Calculated properties

Within PBEsol+SOC, Mn2PbAl (P4/mmm) is found to have a DOS within ~0.2 eV of EF of 0.611 states/eV per atom and a magnitude of the largest atomic orbital magnetic moment of 0.030 μ_B. C15 PuNi2 (Fd-3m) was studied in HISS, where its DOS within ~0.2 eV of EF equals 0.638 states/eV per atom, its spin polarization near EF equals 71.21 % and its maximum atom-resolved spin moment equals 4.941 μ_B. Within r2SCAN, ZrNb3Ru (R3m) is found to have a DOS within ~0.2 eV of EF of 0.905 states/eV per atom. Ag2Ir5 (I4/mmm) was studied in PBEsol, where its DOS within ~0.2 eV of EF equals 0.792 states/eV per atom, its VRH shear modulus G equals 127.8 GPa, its Hill-averaged Young's modulus equals 329.2 GPa, its second-order elastic constant C11 equals 530.8 GPa, its second-order elastic constant C12 equals 130.7 GPa and its second-order elastic constant C13 equals 175.4 GPa. Sc2RhCu (Fm-3m) was studied in r2SCAN, where its DOS within ~0.2 eV of EF equals 0.616 states/eV per atom, its average Fermi velocity equals 5.651 10⁵ m/s, its VRH shear modulus G equals 43.20 GPa, its Hill-averaged Young's modulus equals 115.8 GPa, its second-order elastic constant C11 equals 169.3 GPa and its second-order elastic constant C12 equals 96.32 GPa. Within rMS-RPBEl, Y4Hf3 (I4/mmm) (remark: doubtful: the average over energy may be far from the value at the Fermi level itself, and can even change the other way) is found to have a DOS within ~0.2 eV of EF of 1.558 states/eV per atom. Cr3Si-type Nb3Si (+2.4% (111) biaxial strain, out-of-plane dimension fixed) was studied in vdW-DF2, where its DOS within ~0.2 eV of EF equals 1.418 states/eV per atom. Within r2SCAN, ScAuPd (P4/mmm) is found to have a DOS within ~0.2 eV of EF of 0.544 states/eV per atom, a VRH shear modulus G of 40.00 GPa, a Hill-averaged Young's modulus of 109.1 GPa, a second-order elastic constant C11 of 151.2 GPa, a second-order elastic constant C12 of 127.7 GPa and a second-order elastic constant C13 of 108.1 GPa. Within TM, Ni6N (P-31m) is found to have a DOS within ~0.2 eV of EF of 1.053 states/eV per atom. Within LDA, Tl2WBr6 (Fm-3m) (-2% biaxial strain in the (111) plane) is found to have a DOS within ~0.2 eV of EF of 1.028 states/eV per atom. Within PBEsol, Hf3Nb3Ir2 (Pmm2) is found to have a DOS within ~0.2 eV of EF of 0.827 states/eV per atom, a VRH shear modulus G of 75.73 GPa, a Hill-averaged Young's modulus of 201.7 GPa, an isotropic Poisson ratio (VRH) of 0.332, a vL (polycrystal) of 4.612 km/s and a vt (polycrystal) of 2.315 km/s. Ag2Al (Cmmm) (+1% uniaxial strain along [010]) was studied in rMS-RPBEl, where its DOS within ~0.2 eV of EF equals 0.247 states/eV per atom. A two-dimensional crystal of TiTe2 was studied in PBEsol, where its DOS within ~0.2 eV of EF equals 0.501 states/eV per atom. Sn4SiC3 (R3m) was studied in PBEsol, where its DOS within ~0.2 eV of EF equals 0.322 states/eV per atom. CaIrNi (Imma) was studied in HISS (remark: doubtful: the k-mesh, or the interpolation on it, may be too coarse), where its DOS within ~0.2 eV of EF equals 0.349 states/eV per atom. Zr2TiGa3 (P4/mmm) was studied in PBEsol, where its DOS within ~0.2 eV of EF equals 0.960 states/eV per atom. Within HSE06, Ag3SbTe4 (C2/m) is found to have a DOS within ~0.2 eV of EF of 0.351 states/eV per atom. Within PBEsol, Ga5N2PAs2 (R3m) is found to have a DOS within ~0.2 eV of EF of 0.059 states/eV per atom. Within OFR2, SrAuNi4 (P-6m2) is found to have a DOS within ~0.2 eV of EF of 0.888 states/eV per atom, a spin polarization near EF of -63.10 % and a maximum atom-resolved spin moment of 0.525 μ_B. Ba2MnTaO6 (Fm-3m) (on the lattice of Ba2YbTaO6) was studied in PBEsol, where its DOS within ~0.2 eV of EF equals 0.184 states/eV per atom, its spin polarization near EF equals 100 % and its maximum atom-resolved spin moment equals 3.721 μ_B. Ti3NbC2N2 (R-3m) (pressurized to 9 GPa) was studied in WC, where its DOS within ~0.2 eV of EF equals 0.361 states/eV per atom. Within r2SCAN, W2Ta3C5 (R-3m) is found to have a DOS within ~0.2 eV of EF of 0.377 states/eV per atom. Ti2Co3Al (P4/mmm) was studied in LDA, where its DOS within ~0.2 eV of EF equals 1.083 states/eV per atom, its spin polarization near EF equals 8.55 % and its maximum atom-resolved spin moment equals 0.560 μ_B. Within PBEsol, KYNb2O6 (I-42m) is found to have a DOS within ~0.2 eV of EF of 0.380 states/eV per atom.